Compound	System	Method	Remark	Transition level above valence band of amorphous InGaZnO4 (+1/0) [eV]	Transition level below conduction band of amorphous InGaZnO4 (+1/0) [eV]	Transition level above valence band of amorphous HfO2 (+1/0) [eV]	Transition level below conduction band of amorphous HfO2 (+1/0) [eV]
In_Hf point defect close to the interface of amorphous HfO2 on amorphous InGaZnO4	at a depth of 2.1 Å in amorphous HfO2 from interface 1, 7-fold coordinated by O	HSE06 hybrid DFT	one site in one model; a metastable level; involves a charge at which the stack's own anions bond to each other; this method missed its lab check	1.99	0.64	1.67	3.89